When RbKNaBP2 in C2/m is calculated with r2SCAN+rVV10, the band centre from the valence band top (filled shells, P 3p) is -1.77 eV.
We ran r2SCAN+rVV10 on CmAtBr2 in C2/m and found that its hole mass (along [101]) is 0.45 m_e, its hole mass (along b) is 1.8 m_e and its hole mass (at 2° from [10−1]) is 6.2 m_e.
When KAtCl4 in I4/mcm is calculated with r2SCAN+rVV10, the electron density of states mass is 1.8 m_e, the effective density of conduction states at 300 K is 6e+19 per cm³, the distance to the next conduction band is 0.01 eV, the hole mass is 23 m_e, the hole density of states mass is 22 m_e and the effective density of valence states at 300 K is 2.6e+21 per cm³.
We ran r2SCAN on Sr2Cu2ZnO2S2 in I4/mmm and found that its shear modulus is 48.1 GPa, its Young's modulus is 122 GPa, its Poisson ratio is 0.27, its density is 5.44 g/cm³, its hydrostatic bulk modulus is 84.3 GPa and its universal anisotropy index is 0.25.
We ran r2SCAN+rVV10 on C8H7CoNO5 in P-1 and found that its field gradient Vzz (N) is -6.28 ×10²¹ V/m², its field gradient's asymmetry (N) is 0.45, its quadrupole coupling size (N) is 3.10 MHz, its highest NQR line (N) is 2.67 MHz, its field gradient Vzz (Co) is -9.33 ×10²¹ V/m² and its field gradient's asymmetry (Co) is 0.92.
We ran r2SCAN+U on scottyite (BaCu2Si2O7) and found that its mean Bader basin volume (Ba) is 24.9 Å³, its mean Bader basin volume (Cu) is 11.7 Å³, its mean Bader basin volume (Si) is 2.8 Å³ and its mean Bader basin volume (O) is 14.7 Å³.
We ran r2SCAN on LuU4O4S5 in I4/mmm and found that its electrons per atom (filled shells, Lu 5d) is 1.5, its band centre from the Fermi level (filled shells, Lu 5d) is -4.17 eV, its electrons per atom (filled shells, Lu 4f) is 14, its band centre from the Fermi level (filled shells, Lu 4f) is -5.76 eV, its electrons per atom (filled shells, U 6d) is 1.5 and its band centre from the Fermi level (filled shells, U 6d) is -5.20 eV.
We ran r2SCAN on K2PbIn2O6 in C2/m and found that its mean Bader basin volume (K) is 19.3 Å³, its mean Bader basin volume (Pb) is 14.3 Å³, its mean Bader basin volume (In) is 12.2 Å³ and its mean Bader basin volume (O) is 15.7 Å³.
When tin(II) phenylphosphonate in Cc is calculated with r2SCAN+rVV10 shifted to the HSE06 gap, the refractive index at long wavelengths is 1.82, the electronic permittivity is 3.33, the refractive index at 589 nm is 1.87, the birefringence at long wavelengths is 0.156, the birefringence at 589 nm is 0.173 and the Abbe number is 24.
We ran r2SCAN on MgHfPt6 in P4/mmm and found that its mean Bader charge (Mg) is 1.65 e, its mean Bader charge (Hf) is 2.00 e and its mean Bader charge (Pt) is -0.61 e.
We ran r2SCAN on Hf2FeNi9 in P4/mmm and found that its resistivity times mean free path along worst axis is 53.4 ×10⁻¹⁶ Ω m² and its spin polarisation of current is 17 %.
We ran r2SCAN+U on AuV2O6 in P-1 and found that its mean spins with what they induce (Au) is 1 μB.